trigonal Cu₆Ru₆Nb₃Ir (P3m1) by OFR2 (remark: doubtful: it includes the strain energy of another functional's geometry) → formation energy from the elements 0.0 eV per atom
trigonal Sc₂Zr₃N₄ (P-3m1) by r²SCAN+D3(BJ)-ATM → formation energy from the elements -1.9 eV per atom
La6PtZn5 (Cmmm) by HSE06 (remark: doubtful: it includes the strain energy of another functional's geometry) → formation energy from the elements -0.5 eV per atom
monoclinic Sr₂Ca₂Si₃GeN₄ (Pm) by PET-OMat-S (machine-learned potential) → formation energy from the elements -0.7 eV per atom